Computed values

## Zn2SnO4 (P4122) with Cl on 3.12% of the O sites (1.5×10²¹ cm⁻³), periodic array of neutral dopants, site beside 3 Zn and 1 Sn, at the undoped r2SCAN lattice, site symmetry 1, no spin-orbit coupling
DFT (r2SCAN) results
remark: not checked against measurements
EF − EC (rigid-band approximation, undoped host at the same electron concentration): 1.380 eV
DOS(EF) of the pristine host under equivalent rigid-band electron doping: 2.2e+21 per eV per cm³

## α-Ga2O3 (R-3c) with F on 4.17% of the O sites (2.6×10²¹ cm⁻³), periodic array of neutral dopants, at the undoped r2SCAN lattice, no spin-orbit coupling
DFT (r2SCAN) results
remark: not checked against measurements
εF − εc: 1.796 eV

## InGaZnO4 (R3m) with I on 1.56% of the O sites (7.7×10²⁰ cm⁻³), crystal with Ga and Zn in separate layers, periodic array of neutral dopants, site beside 1 Ga and 3 Zn, at the undoped r2SCAN lattice, no spin-orbit coupling
TASK on r2SCAN geometries results
remark: not checked against measurements
EF − EC (rigid-band approximation, undoped host at the same electron concentration): 0.918 eV
DOS(EF) of the pristine host under equivalent rigid-band electron doping: 1.5e+21 per eV per cm³

## F-43m AlP host with tellurium incorporated at 3.12% of the phosphorus lattice positions (7.6×10²⁰ cm⁻³), periodic dopants in the neutral charge state, lattice vectors of the r2SCAN-relaxed undoped host, spin-orbit effects omitted
DFT (r2SCAN) results
remark: not checked against measurements
Fermi level relative to the conduction band minimum of the undoped host at the same electron concentration with a jellium background: 0.353 eV

## F-43m InSb host with germanium incorporated at 3.12% of the indium lattice positions (4.5×10²⁰ cm⁻³), ordered neutral dopants, r2SCAN+rVV10 lattice parameters of the pristine host, spin-orbit coupling neglected
DFT (r2SCAN) results
remark: not checked against measurements; the sampled k-points may miss some valleys
Fermi level relative to the conduction band minimum of the undoped host at the same electron concentration with a jellium background: 0.938 eV

## Ce-doped Zn2SnO4 (P4122), 12.5% Ce_Zn, 3.1×10²¹ cm⁻³, dopants: neutral and periodic, site neighbors: 4 O, lattice: undoped r2SCAN, SOC: off
HSE06 on r2SCAN geometries results
remark: not checked against measurements
εF − εc: 1.941 eV

## F-43m InSb host with selenium incorporated at 1.56% of the antimony lattice positions (2.3×10²⁰ cm⁻³), ordered neutral dopants, r2SCAN+rVV10 lattice parameters of the pristine host, spin-orbit coupling neglected
LAK on r2SCAN geometries results
remark: not checked against measurements
EF − EC (rigid-band approximation, undoped host at the same electron concentration): 0.763 eV
DOS(EF) of the pristine host under equivalent rigid-band electron doping: 1.9e+21 per eV per cm³

## InAlP2, P-4m2 phase, with 1.56% of P replaced by S (3.4 × 10^20 cm^-3), ordered alloy, periodically repeated neutral dopants, lattice constants fixed at the undoped r2SCAN values, no SOC
DFT (r2SCAN) results
remark: not checked against measurements
EF − EC (rigid-band approximation, undoped host at the same electron concentration): 0.182 eV
DOS(EF) of the pristine host under equivalent rigid-band electron doping: 3.5e+21 per eV per cm³

## Sb_Ti-doped cubic SrTiO3 (Pm-3m) at 6.25% Ti-site occupancy (1.0×10^21 cm^-3), periodic dopants in the neutral charge state, lattice vectors of the r2SCAN-relaxed undoped host, spin-orbit effects omitted
TASK on r2SCAN geometries results
remark: not checked against measurements; forms that distort the whole host were lower
Fermi level relative to the conduction band minimum of the undoped host at the same electron concentration with a jellium background: 0.140 eV

## Si_B-doped cubic BN (F-43m) at 3.12% B-site occupancy (2.7×10^21 cm^-3), periodic dopants in the neutral charge state, lattice vectors of the r2SCAN-relaxed undoped host, spin-orbit effects omitted
HSE06 on r2SCAN geometries results
remark: not checked against measurements
εF − εc: 0.774 eV

## P-4m2 GaAlAs2 with 6.8×10²⁰ Se atoms/cm³ occupying 3.12% of the As positions, ordered alloy, periodically repeated neutral dopants, lattice constants fixed at the undoped r2SCAN values, no SOC
LAK on r2SCAN geometries results
remark: not checked against measurements
EF − EC (rigid-band approximation, undoped host at the same electron concentration): 0.391 eV
DOS(EF) of the pristine host under equivalent rigid-band electron doping: 5.3e+21 per eV per cm³

## wurtzite CdS (P63mc) with In on 6.25% of the Cd sites (1.2×10²¹ cm⁻³), periodic array of neutral dopants, at the undoped r2SCAN+rVV10 lattice, no spin-orbit coupling
HSE06 on r2SCAN geometries results
remark: not checked against measurements; the Fermi level is uncertain
εF − εc: 1.295 eV

## InAlP2 (P-4m2) with Si on 6.25% of the In sites (6.8×10²⁰ cm⁻³), ordered alloy, periodic array of neutral dopants, at the undoped r2SCAN lattice, no spin-orbit coupling
TASK on r2SCAN geometries results
remark: not checked against measurements
EF − EC (rigid-band approximation, undoped host at the same electron concentration): 0.159 eV
DOS(EF) of the pristine host under equivalent rigid-band electron doping: 4.7e+21 per eV per cm³

## V-doped ZnO (P63mc, 2.78% of Zn sites substituted, 1.2×10²¹ cm⁻³), periodic dopants in the neutral charge state, lattice vectors of the r2SCAN-relaxed undoped host, spin-orbit effects omitted
LAK on r2SCAN geometries results
remark: not checked against measurements
EF − EC (rigid-band approximation, undoped host at the same electron concentration): 1.181 eV
DOS(EF) of the pristine host under equivalent rigid-band electron doping: 2e+21 per eV per cm³

## P-4m2 GaAlAs2 with 3.4×10²⁰ S atoms/cm³ occupying 1.56% of the As positions, ordered alloy, periodically repeated neutral dopants, lattice constants fixed at the undoped r2SCAN values, no SOC
TASK on r2SCAN geometries results
remark: not checked against measurements; the sampled k-points may miss some valleys
εF − εc: 0.341 eV

## InGaZnO4 (R3m) doped with titanium to 4.9×10²⁰ atoms/cm³ (4% of the zinc sites), crystalline, separate Ga and Zn layers, periodic dopants (q = 0), undoped r2SCAN cell, w/o SOC
TASK on r2SCAN geometries results
remark: not checked against measurements
εF − εc: 1.027 eV